Computed values

Within r²SCAN+rVV10, La4CaTe5 (#139) is found to have an elastic constant (C11) of 91.7 GPa, an elastic constant (C12) of 63.5 GPa, an elastic constant (C13) of 16.5 GPa, an elastic constant (C33) of 133 GPa, an elastic constant (C44) of 11.8 GPa and an elastic constant (C66) of 66.7 GPa.
Zr6Sb2N (#12) was studied in DFT-r2SCAN, where its elastic constant (C11) equals 195 GPa, its elastic constant (C12) equals 84.0 GPa, its elastic constant (C13) equals 101 GPa, its elastic constant (C22) equals 198 GPa, its elastic constant (C23) equals 98.5 GPa and its elastic constant (C33) equals 199 GPa.
InRhSr2N (#123) was studied in DFT-r2SCAN, where its elastic constant (C11) equals 98.3 GPa, its elastic constant (C12) equals 12.1 GPa, its elastic constant (C13) equals 45.8 GPa, its elastic constant (C33) equals 247 GPa, its elastic constant (C44) equals 36.4 GPa and its elastic constant (C66) equals 2.1 GPa.
CdTe (P6422) was studied in r²SCAN+rVV10, where its elastic constant (C11) equals 68.3 GPa, its elastic constant (C12) equals 31.8 GPa, its elastic constant (C13) equals 39.4 GPa, its elastic constant (C33) equals 78.4 GPa and its elastic constant (C44) equals 19.9 GPa.
Pd4Cu3Ga2 (P-3m1) was studied in DFT-r2SCAN, where its elastic constant (C11) equals 276 GPa, its elastic constant (C12) equals 140 GPa, its elastic constant (C13) equals 107 GPa, its elastic constant (C33) equals 280 GPa, its elastic constant (C44) equals 48.1 GPa and its elastic constant (C14) equals -33.7 GPa.
Within DFT-r2SCAN, PdNiSi2 (#26) is found to have an elastic constant (C11) of 202 GPa, an elastic constant (C12) of 150 GPa, an elastic constant (C13) of 151 GPa, an elastic constant (C22) of 259 GPa, an elastic constant (C23) of 107 GPa and an elastic constant (C33) of 278 GPa.
Within DFT-r2SCAN, Ni3Te2Se4 (C2/m) is found to have an elastic constant (C11) of 136 GPa, an elastic constant (C12) of 38.5 GPa, an elastic constant (C13) of 42.0 GPa, an elastic constant (C22) of 141 GPa, an elastic constant (C23) of 46.9 GPa and an elastic constant (C33) of 126 GPa.
Sr2HfO4 (Pbam) was studied in DFT-r2SCAN, where its elastic constant (C44) equals 75.9 GPa, its elastic constant (C55) equals 44.9 GPa and its elastic constant (C66) equals 70.2 GPa.
TiSrSiO5 (#15) was studied in DFT-r2SCAN, where its elastic constant (C44) equals 23.7 GPa, its elastic constant (C55) equals 97.6 GPa, its elastic constant (C66) equals 69.6 GPa, its elastic constant (C15) equals 52.1 GPa, its elastic constant (C25) equals 7.8 GPa and its elastic constant (C35) equals -23.6 GPa.
Within r²SCAN+U, Na3FeO3 (P21/c) is found to have an elastic constant (C11) of 119 GPa, an elastic constant (C12) of 38.3 GPa, an elastic constant (C13) of 40.5 GPa, an elastic constant (C22) of 101 GPa, an elastic constant (C23) of 55.0 GPa and an elastic constant (C33) of 118 GPa.
Within r²SCAN+rVV10, C10H15Br2N3Zn (#2) is found to have an elastic constant (C44) of 3.1 GPa, an elastic constant (C55) of 4.0 GPa, an elastic constant (C66) of 2.9 GPa, an elastic constant (C14) of -0.5 GPa, an elastic constant (C15) of -0.4 GPa and an elastic constant (C16) of 0.1 GPa.
Within r²SCAN+rVV10, C7H5MgNO5 (#14) is found to have an elastic constant (C46) of 1.4 GPa.
Within DFT-r2SCAN, Cr2TeSe2 (#71) is found to have an elastic constant (C11) of 109 GPa, an elastic constant (C12) of 31.0 GPa, an elastic constant (C13) of 38.0 GPa, an elastic constant (C22) of 143 GPa, an elastic constant (C23) of 32.4 GPa and an elastic constant (C33) of 82.5 GPa.
Within r²SCAN+U, CoF3 (#5) is found to have an elastic constant (C44) of 47.3 GPa, an elastic constant (C55) of 41.9 GPa, an elastic constant (C66) of 29.7 GPa, an elastic constant (C15) of 16.6 GPa, an elastic constant (C25) of -24.7 GPa and an elastic constant (C35) of -6.9 GPa.
Within r²SCAN+rVV10, La6Ge2SbSe3 (#12) is found to have an elastic constant (C46) of -8.9 GPa.
C18H13Br (#2) was studied in r²SCAN+rVV10, where its elastic constant (C11) equals 15.3 GPa, its elastic constant (C12) equals 8.0 GPa, its elastic constant (C13) equals 8.3 GPa, its elastic constant (C22) equals 19.7 GPa, its elastic constant (C23) equals 6.4 GPa and its elastic constant (C33) equals 18.7 GPa.